Within HSE, the (11-20) surface of Ru2RhCoAl4 [R3m] (10.4 Å film) is found to have a work function of 4.7 eV. CoCu3 [P-6m2] was studied in GGA-PBEsol, where its elastic constant C12 equals 161.6 GPa, its elastic constant C13 equals 104.0 GPa, its elastic constant C33 equals 312.0 GPa, its elastic constant C44 equals 52.36 GPa, its largest spin moment on one atom equals 1.579 μB and its Poisson's ratio (Hill average) equals 0.338. Within r²SCAN, Zr4WZn3 [P4/mmm] is found to have a lattice constant a of 3.368 Å, a lattice constant c of 13.12 Å, a density of 8.311 g/cm³, a mean distance to the nearest neighbour of 2.879 Å and a shortest distance between two atoms of 2.864 Å. Ir substituting for V in B-V2O5 [C2/c] (1 in 8) was studied in BLYP, where its net spin moment of the cell equals 2 μB and its largest spin moment on one atom equals 0.825 μB. Ti(Sc) in ScCu3Ga2 [P63/mmc] (1 out of 6) was studied in r²SCAN+rVV10 (remark: doubtful: it includes the strain energy of another functional's geometry), where its substitution energy equals 0.7 eV. Within HSE, a (100) film of MgHfZn (about 8 Å thick) (remark: doubtful: this k-mesh is coarse for a metal) is found to have a work function of 3.5 eV. Within r²SCAN+SOC, the (110) face of CaLaS2 [P4/mmm] (14.3 Å thick layer) is found to have a work function of 1.9 eV. TiAuAl [I4mm] was studied in r²SCAN+rVV10, where its density of states within about 0.2 eV of the Fermi level equals 0.500 states/eV per atom and its mean Fermi velocity equals 4.368 10⁵ m/s. Within r²SCAN, Mg(Sn) in SnGe2Si9 [Cm] (1 out of 4) is found to have a computed gap between filled and empty levels of 0.000 eV. Within HSE, a neutral Zr-on-Co antisite (site 4 of 4) in Zr3NbCo8 [Cm] (36-atom cell) is found to have a density of states within about 0.4 eV of the Fermi level of 0.742 states/eV per atom. Neutral V(Sc) (8-fold site) in Sc3Si5 [P1] (calculated in a cell of 32 atoms) was studied in r²SCAN, where its density of states within about 0.4 eV of the Fermi level equals 0.339 states/eV per atom. Fe8Au [C2/m] was studied in r²SCAN, where its net moment equals 2.4 μB/atom.